| Compound | Symmetry | Method | Remark | Result |
|---|---|---|---|---|
| NbV3Li3O8 | C2/m | PBEsol | - | shortest bond length from O to its first coordination sphere 2.012 Å; maximum distance from O to its first-shell neighbors 2.131 Å |
| monoclinic H2CdO2 | - | PBEsol | doubtful | shortest bond length from O to its first coordination sphere 0.987 Å |
| TiHf2GeO8 | Cm | r2SCAN | - | shortest bond length from O to its first coordination sphere 1.744 Å; maximum distance from O to its first-shell neighbors 2.260 Å |
| B-Nb2O5 | C2/c | PBEsol | - | shortest bond length from O to its first coordination sphere 1.806 Å; maximum distance from O to its first-shell neighbors 2.197 Å |
| PdSeO4 | C2/c | PBEsol | - | shortest bond length from O to its first coordination sphere 1.690 Å; maximum distance from O to its first-shell neighbors 1.694 Å |
| SiCO4 | C2 | PBEsol | - | shortest bond length from O to its first coordination sphere 1.207 Å; maximum distance from O to its first-shell neighbors 1.613 Å |
| Cu5In3O4 | Cm | PBEsol | - | shortest bond length from O to its first coordination sphere 1.781 Å; maximum distance from O to its first-shell neighbors 1.870 Å |
| V3TiO8 | P2/m | r2SCAN | - | shortest bond length from O to its first coordination sphere 1.881 Å; maximum distance from O to its first-shell neighbors 2.004 Å |